With r2SCAN with semicore states, we obtain for a Zn atom (bonded to 4 O at 1.92 to 2.25 Å) in amorphous Ga-Zn oxide (Ga:Zn = 1:1) (defect-free, quenched sample 2) (remark: such values missed their lab check; a learned potential made the glass) a nuclear quadrupole coupling constant C_Q of ⁶⁷Zn of 31.0 MHz.
Calculations on the reaction O-H* + Hf(NMe2)4 → O-Hf(NMe2)3* + HNMe2 (Hf(NMe2)4 = tetrakis(dimethylamido)hafnium) at a full inhibitor layer of butanethiol (bound by BuSH + OH* → C4H9S* + H2O; 3.3 per nm²), less one molecule per cell, on a-HfO2 (6.7 OH/nm²) (cell footprint 1.19 nm²) with r2SCAN+rVV10 (remark: not checked against measurements; one patch of a glass that a learned potential made) yield a reaction energy to the adsorbed products, relative to the separated reactants of -1.95 eV.
Calculations on the complex formed by a vacancy on the zinc sublattice and magnesium at the zinc position in wurtzite ZnO (charge -1, spin 1/2, about Cs symmetry, nucleus: Zn with 4 O at 1.93 to 2.00 Å, 2.0 Å from the atom with the most spin, mean of 2 alike) with PBEsol on HSE06 geometries (remark: the isotropic part lacks core polarization) yield an isotropic part of the zinc-67 hyperfine coupling of -12.6 MHz and a Zn-67 anisotropic HFCC A_dip (A∥ = A_iso + 2A_dip) of -1.71 MHz.
Calculations on P on Ge's site in zinc-blende GeSi (space group F-43m) (ordered model, charge +1, no free-carrier scattering) with r2SCAN + T-matrix and Boltzmann transport (remark: this method missed its lab check on dopants that give free carriers; the real, disordered material conducts heat much less well) yield a κ_ph (T = 300 K, n_def = 1 × 10¹⁷ cm⁻³) of 128 W/mK, a lattice thermal conductivity at room temperature for a defect concentration of 1 × 10¹⁸ cm⁻³ of 127 W/mK, a lattice thermal conductivity at room temperature for a defect concentration of 1 × 10¹⁹ cm⁻³ of 121 W/mK, a phononic thermal conductivity at room temperature with 1 × 10²⁰ defects per cubic centimeter of 90.5 W/mK and a 300 K lattice thermal conductivity at a defect density of 1E21 cm-3 of 40.7 W/mK.
Calculations on the gas-phase dissociative ionization e⁻ + GaMe3(PH3) → GaMe3 + PH3⁺ + 2 e⁻ with ωB97M-V//ωB97X-D3(BJ) (remark: not checked against measurements) yield a thermochemical onset at 0 K of 10.10 eV.
With rev-vdW-DF2, we obtain for an ordered monolayer of the carboxylic acid C12H25NO2 (R-COOH → RCOO* + ½ H2, R = 11-aminoundecyl) on adsorbate-free Cu(111) surface (2-molecule cell, 5.21 molecules/nm²) (remark: this kind of calculation missed its lab check; such changes were mostly too negative) a work function change upon coating of -0.66 eV.
With PBE0-D3(BJ), we obtain for the gas-phase reaction Cu(NEt2) → Cu + NEt2 a R(Cu-N_LG) in the reactant, LG = leaving group of 1.820 Å, a total Wiberg-Mayer bond index to the leaving ligand of 0.76, a relaxed bond force constant k_relaxed for the bond that dissociates of 236 N/m, a total Bader charge of the departing ligand in the reactant complex of -0.43 e and a non-ZPE-corrected dissociation energy to fragments in their unrelaxed geometries of 184 kJ mol⁻¹.
Calculations on an N dangling bond (backed by two Si) near the interface of Si3N4 on the polar faces of Al0.25Ga0.75N (3.3 Å into the amorphous Si3N4 from interface 2, the N face, (000-1), of Al0.25Ga0.75N against Si3N4, total charge +1, reaction: N-H + H on an anion → bare N + H2) with HSE06 + transition-state theory with a kT/h prefactor (remark: one path at one site in one model; the bonds that change differ from those named; an end point may not be fully relaxed; more than one step, with one saddle converged; a lower spin state wasn't relaxed; not checked against measurements) yield a decadic logarithm of the forward rate constant in 1/s, corrected for zero-point energy, at 125 °C of -37.8 and a decadic logarithm of the forward rate constant in 1/s, corrected for zero-point energy, at 400 °C of -16.9.
Calculations on the gas-phase dissociative electron attachment e⁻ + MoCp(CO)2(NO) → Mo(CO)2(NO)⁻ + Cp with r2SCAN-D4//ωB97X-D3(BJ) (remark: not checked against measurements) yield a thermochemical onset at 0 K of 3.09 eV.
With HSE06-D3(BJ)//r2SCAN+rVV10 with a ωB97M-V cluster correction, we obtain for the reaction Si-H* + Ru(EtCp)2 → Si-Ru(EtCp)* + EtCpH (Ru(EtCp)2 = bis(ethylcyclopentadienyl)ruthenium) on hydrogen-terminated 4H-SiC(0001) surface with one H bonded to each topmost Si (cell footprint 0.98 nm²) (remark: r2SCAN+rVV10 missed its lab check on barriers; a lower path may exist; on the hexagonally stacked one of this polytype's two terraces; the saddle covers only part of the step; the saddle may be that of another motion) a saddle-point energy relative to the isolated reactants of 3.08 eV.
Calculations on a Zn atom (bonded to 3 O and 1 H; to 4 O without the defect; 1.78 Å from the defect) at an O vacancy holding one H (charge +1; as H on metal; the missing O was bonded to 1 Ga and 3 Zn; nearest metals Ga at 1.9 Å, Zn at 2.1 Å, Zn at 2.7 Å, Zn at 3.3 Å and Zn at 3.4 Å) in low-density a-InGaZnO4 model with ρ = 5.53 g·cm⁻³ with LAK on r2SCAN geometries (remark: such values missed their lab check; a learned potential made the glass) yield a nuclear quadrupole coupling constant C_Q of ⁶⁷Zn of 29.1 MHz.
Calculations on boron at the gallium position in zinc-blende GaAs (space group F-43m) (neutral, defect concentration 1 × 10²⁰ cm⁻³) with r2SCAN + T-matrix and Boltzmann transport (remark: this method missed its lab check) yield a mean defect-induced phonon scattering rate at 0.5 THz of 0.016 ns⁻¹, a mean defect-induced phonon scattering rate at 1 THz of 0.30 ns⁻¹, a mean defect-induced phonon scattering rate at 1.5 THz of 2.3 ns⁻¹, a mean defect-induced phonon scattering rate at 2 THz of 16 ns⁻¹, a mean defect-induced phonon scattering rate at 3 THz of 71 ns⁻¹ and a mean defect-induced phonon scattering rate at 4 THz of 76 ns⁻¹.
Calculations on an isolated Sc atom on free-standing Stone-Wales-defected graphene (at the site where it adsorbs) with r2SCAN+rVV10 yield a net atomic charge of Sc from Bader analysis of 1.44 e, a Hirshfeld spin moment of Sc of 0.50 Bohr magnetons, a net magnetic moment (spin) of 1 Bohr magnetons and a minimum Sc–C distance of 2.15 Å.
With DFT-r2SCAN, we obtain for a Zn atom (bonded to 4 O; 3.83 Å from the defect) at interstitial H (charge +1; as a hydroxyl; nearest metals Zn at 2.5 Å, Zn at 2.6 Å, In at 2.7 Å, In at 3.0 Å and Zn at 3.3 Å) in a-In–Ga–Zn–O with cation ratio In:Ga:Zn = 5:1:6 (remark: not checked against measurements; a learned potential made the glass; without the cell's charged background, about 0.2 eV higher per unit of positive charge; with the core hole its sign may differ) an initial-state Zn 1s core-level binding energy shift relative to the Zn average in the defect-free film of 0.03 eV and an initial-state Zn 1s core-level binding energy shift relative to the same atom in the defect-free structure of -0.20 eV.
With harmonic transition-state theory on optB88-vdW//rev-vdW-DF2, we obtain for the reaction Ni(CH2CHCH2)(Cp)* + H* → Ni(CH2CHCH2)* + CpH* on Ni/Si-terminated NiSi(010) (axes b < a < c) (remark: the same calculation in rev-vdW-DF2 missed its lab check on barriers; the path may rise further; only an estimate, as no saddle converged) a log10 of the forward rate coefficient in s⁻¹ per surface site at 200 °C, for unit coverages of the reactants of 4.2, a log10 of the forward rate coefficient in s⁻¹ per surface site at 300 °C, for unit coverages of the reactants of 5.6, a log10 of the forward rate coefficient in s⁻¹ per surface site at 400 °C, for unit coverages of the reactants of 6.6 and a log₁₀(k_−1/s⁻¹), reverse step, per site with θ = 1 for each reacting adsorbate, T = 300 °C of -10.7.
With PBEsol (partly with r2SCAN force constants) + T-matrix and Boltzmann transport, we obtain for gallium at the indium position in zinc-blende InAs (neutral, defect concentration 1 × 10²⁰ cm⁻³) (remark: the same calculation in r2SCAN missed its lab check; the host's gap nearly or wholly closes in this functional) a lattice contribution to thermal conductivity at room temperature including boundary scattering with L_b = 20 nm of 2.88 W/mK, a lattice contribution to thermal conductivity at room temperature including boundary scattering with L_b = 100 nm of 5.91 W/mK and a lattice contribution to thermal conductivity at room temperature including boundary scattering with L_b = 1000 nm of 11.4 W/mK.